First-principles data

Crystal	Space group	Case	Method	Remark	Result
PdMg2Sr	Cmcm, No. 63	neutral Sr monovacancy (V_Sr), 32-site supercell, all Δμ = 0 relative to the elemental phases	PET-OMat-S (machine-learned potential)	-	defect formation enthalpy ΔHf 2.00 eV
Sn3Ge4	P1	-	DFT (PBEsol)	-	N(E) within ~0.4 eV of EF 0.119 states/eV per atom
Cu4AgCo	P4mm, No. 99	neutral Ag antisite on the Co site (Ag_Co), 54-atom supercell	DFT (PBEsol)	-	N(E) within ~0.4 eV of EF 0.579 states/eV per atom; spin polarization around the Fermi energy -47.38 %; total magnetic moment per cell 12.03 μB; maximum atom-resolved spin moment 1.567 μB
ZrCoSi	Pnma	(001) surface, 10.6 Å film	DFT (r2SCAN)	-	avg. NN distance rNN 2.417 angstrom; extent of the slab's atomic coordinates along the surface normal 9.373 angstrom; minimum atomic pair distance r_min 2.241 angstrom
Ge2Si2C	Imm2, No. 44	Al at the Si position (Al_Si) (site 1 of 4), substitution level 1/20	DFT (PBEsol)	doubtful: it relaxed to a cell whose proportions differ from the given one's by over 8%	N(E) within ~0.4 eV of EF 0.139 states/eV per atom
NiCoCr16	C2/m, No. 12	-	DFT (PBEsol)	-	volume per atom 11.1 Å³/atom
PtGeTe(010) surface	Pca2_1, No. 29	film thickness 18.9 Å	DFT (r2SCAN)	-	electron affinity 5.00 eV
HfSeH2	R-3m	sheet, 2 layers	r²SCAN+rVV10	-	ionization potential (IP) 5.80 eV
Cu3Pt(0001) surface	P6_3/mmc, No. 194	film thickness 10.6 Å	TM	-	electron work function 5.17 eV
Ga4In3P5As2	Cm, No. 8	neutral Ga antisite on the P site (Ga_P) (site 2 of 5), 42-site supercell, all Δμ = 0 relative to the elemental phases	SevenNet-0 (machine-learned potential)	-	defect formation enthalpy ΔHf 1.20 eV
GaInSSe	P3m1, No. 156	-	DFT (LDA)	-	average electron effective mass 0.14 mₑ
InBP2	P3m1	-	DFT (r2SCAN)	-	N(E) within ~0.4 eV of EF 0.100 states/eV per atom
CdFe2O4 (cadmium ferrite)	I4_1/amd, No. 141	neutral interstitial F atom (F_i), 28-atom supercell	DFT (r2SCAN)	-	total magnetic moment per cell 1 μB; maximum atom-resolved spin moment 3.972 μB
Al4Ga2N3P3	Cm, No. 8	Fe at the Ga position (Fe_Ga) (4-fold site), substitution level 1/4	DFT (LDA)	doubtful: it includes the strain energy of another functional's geometry	energy of substitution 1.71 eV
Zr2S(11-20) surface	P-3m1, No. 164	film thickness 7.0 Å	DFT (r2SCAN)	-	surface energy γ 1.75 J/m2
PdPtFe2Si2	P4mm, No. 99	-	DFT (r2SCAN)	-	N(E) within ~0.4 eV of EF 0.516 states/eV per atom; spin polarization around the Fermi energy -63.28 %; maximum atom-resolved spin moment 2.234 μB
CdMgSeTe(010) surface	Cc, No. 9	film thickness 4.4 Å	DFT (LDA)	-	electron affinity 3.54 eV
V2Se	P4/nmm	-	rVV10	-	N(E) within ~0.4 eV of EF 0.840 states/eV per atom
Pt6Ba2BSb	R-3m, No. 166	neutral Ba monovacancy (V_Ba), 30-atom supercell	DFT (r2SCAN)	-	N(E) within ~0.4 eV of EF 0.429 states/eV per atom
BaZrO3 (barium zirconate)	R-3, No. 148	-	hybrid DFT (HSE06)	-	average electron effective mass 0.50 mₑ
MgNbPt2	P4/mmm	(110) surface, 4.0 Å film	optB88-vdW	-	theoretical energy gap 0.00 eV
MgI2 (magnesium iodide)	R-3m, No. 166	2D sheet, 2-layer slab	r²SCAN+D3(BJ)	-	average electron effective mass 0.40 mₑ
TiHf5N6	P-6m2, No. 187	-	SOGGA	-	N(E) within ~0.4 eV of EF 0.253 states/eV per atom
V2S3	R-3c	-	MACE-MPA-0 (machine-learned potential)	-	volume per atom 16.1 Å³/atom
Al2RhRu(110) surface	Fm-3m, No. 225	film thickness 6.3 Å	MVS	doubtful	N(E) within ~0.2 eV of EF 0.585 states/eV per atom
Al3Cu3Ni2(10-10) surface	P-62m, No. 189	film thickness 16.8 Å	DFT (LDA)	doubtful: it includes the strain energy of another functional's geometry	surface energy γ 2.25 J/m2
CrW	-	(001)-cut slab, thickness of about 12 Å, with substitution of the outermost W by V	MS-PBEl	doubtful	total magnetic moment per atom 0.41 Bohr magnetons per atom
GaSc3Y2N6(100) surface	C2/m, No. 12	film thickness 6.9 Å	HISS	-	theoretical energy gap 2.36 eV
TlLaI	-	Ra at the La position (Ra_La) in a sheet, substitution level 1/8	HISS	-	theoretical E_LUMO − E_HOMO 0.000 eV
Fe3Co2Ni7	Pm	Ag substituting for Ni (site 3 of 4), 1 in 14	DFT (r2SCAN)	-	N(E) within ~0.4 eV of EF 0.586 states/eV per atom; spin polarization around the Fermi energy -51.63 %; total magnetic moment per cell 33.47 μB; maximum atom-resolved spin moment 3.069 μB
GaAlZr6P	P-6, No. 174	-	hybrid DFT (HSE06)	-	N(E) within ~0.4 eV of EF 0.654 states/eV per atom; GH 70.98 GPa; E_Hill 179.0 GPa; maximum zone-centre vibrational frequency of the computational cell 374.0 cm^-1; enthalpy of mixing ΔH_mix from the P-62m end members Zr6Al2P and Zr6Ga2P 2.008 meV atom⁻¹; VRH Poisson's ratio 0.261
Sn4VSe10	C2/m, No. 12	2D sheet, 1 ML	HSE03	doubtful: this k-mesh is coarse for a metal	electron work function 6.30 eV